Simulation summary

1. β-Si3N4 (0001) with 6.0 NH2 and 6.0 NH per square nanometre, in which 6.0 NH2 per square nanometre have been exchanged for F, one impact of a neutral 25 eV Ar atom, straight down the normal, aimed 0.14 Å off the H atom sitting 0.7 Å above the top and 0.53 Å off the N atom sitting 0.2 Å below the top, slab at 0 K: r2SCAN molecular dynamics (remark: not checked against measurements; one trajectory, not a mean) off-normal exit angle of the reflected Ar projectile 22 deg, lab-frame scattering angle of reflected Ar w.r.t. its incident direction 158 deg